the (10-10) Hf2CrB6 surface (P6/mmm) (film thickness 9.2 Å) was studied in SevenNet-0 (machine-learned potential), where its surface energy equals 2.88 J/m2.

Within optPBE-vdW, the (10-10) Au2Cu3In surface (P-62m) (film thickness 4.2 Å) (remark: doubtful: it includes the strain energy of another functional's geometry) is found to have a surface energy of 1.02 J/m2.

the (110) half-Heusler YbPdBi surface (film thickness 9.4 Å) was studied in BLYP (remark: doubtful: it includes the strain energy of another functional's geometry), where its surface energy equals 0.44 J/m2.

Within LDA, the (100) ThCuAsO surface (P4/nmm) (film thickness 7.9 Å) (remark: doubtful: it includes the strain energy of another functional's geometry) is found to have a surface energy of 1.50 J/m2.

Within GGA-PBEsol, the (11-20) V3WAl2C2 surface (P3m1) (film thickness 5.8 Å) is found to have a surface energy of 3.11 J/m2.

The (100) surface of RhAl8 (I4/mmm) (12.6 Å film) was studied in r2SCAN+SOC, where its surface energy equals 1.10 J/m2.

Within bond-order (force field), the (100) CdZn2Te3 surface (Cmc2_1) (film thickness 6.6 Å) is found to have a surface energy of 0.71 J/m2.

The (010) surface of Sc2Pt4AlGe (Amm2) (7.0 Å film) was studied in MACE-MPA-0 (machine-learned potential), where its surface energy equals 1.54 J/m2.

Within SOGGA, the (100) VPtB surface (Cmcm) (film thickness 9.3 Å) (remark: doubtful: it includes the strain energy of another functional's geometry) is found to have a surface energy of 3.29 J/m2.

The (110) surface of Fe3CoPtNi (P4mm) (3.7 Å film) was studied in PET-OMat-S (machine-learned potential), where its surface energy equals 2.18 J/m2.

the (11-20) Ca2Mg6Y surface (P6/mmm) (film thickness 13.6 Å) was studied in PET-OMat-S (machine-learned potential), where its surface energy equals 0.74 J/m2.

The (100) surface of BaZn2AlGe (I4mm) (6.7 Å film) was studied in HSE06 (remark: doubtful: it includes the strain energy of another functional's geometry), where its surface energy equals 0.83 J/m2.

Within r²SCAN, the (010) Fe5As surface (Cmmm) (film thickness 11.8 Å) (remark: doubtful) is found to have a surface energy of 2.69 J/m2.

the (001) Y4CTe2 surface (C2/m) (film thickness 7.3 Å) was studied in r2SCAN+SOC (remark: doubtful: it includes the strain energy of another functional's geometry), where its surface energy equals 0.52 J/m2.

Within HISS+SOC, the (100) Sc2Pt2Ga surface (Immm) (film thickness 6.3 Å) (remark: doubtful: it includes the strain energy of another functional's geometry) is found to have a surface energy of 1.80 J/m2.

Within HSE06, the (10-10) CoAuSn6 surface (R-3) (film thickness 9.1 Å) (remark: doubtful: it includes the strain energy of another functional's geometry) is found to have a surface energy of 0.45 J/m2.

the (101) Ti2MoGa2 surface (P4/mbm) (film thickness 12.1 Å) was studied in vdW-DF-cx (remark: doubtful: it includes the strain energy of another functional's geometry), where its surface energy equals 2.36 J/m2.

Within optB88-vdW, the (110) surface of La5CS4 (I4/m) (6.4 Å film) (remark: doubtful: it includes the strain energy of another functional's geometry) is found to have a surface energy of 0.99 J/m2.

the (001) Nb3WMo8 surface (Immm) (film thickness 4.7 Å) was studied in r2SCAN+SOC (remark: doubtful: it includes the strain energy of another functional's geometry), where its surface energy equals 3.75 J/m2.

Within r²SCAN, the (100) BaCaSi surface (Pnma) (film thickness 4.2 Å) is found to have a surface energy of 0.55 J/m2.

Within GGA-PBEsol, the (010) surface of SrCO3 (P21/m) (7.6 Å film) is found to have a surface energy of 0.71 J/m2.

the (110) Heusler NbCo2Al surface (film thickness 6.3 Å) was studied in PET-OMat-S (machine-learned potential), where its surface energy equals 2.04 J/m2.

A (010) slab of dysprosium orthotantalate (DyTaO4) (P2/c) (film thickness 5.4 Å) was studied in MACE-MPA-0+D3(BJ) (machine-learned potential) (remark: not the ground state), where its surface energy equals 0.89 J/m2.

Within AM05, the (100) Cs2SnBr4I2 surface (I4/mmm) (film thickness 11.9 Å) (remark: doubtful: it includes the strain energy of another functional's geometry) is found to have a surface energy of 0.07 J/m2.